hexagonal-diamond germanium, -3% biaxial strain in the (0001) plane, other dimensions held | DFT-PBEsol | computed band gap E_g 0.00 eV